PtRu2GaAl2 (Cmmm) | PW91 | Fermi-level density of states: 0.217 states/eV per atom
R8 germanium(11-20) surface, 12.5 Å thick hydrogen-passivated film | PET-OMAD-S (machine-learned potential) | γ (relative to bulk and molecular H2): 0.443 J/m²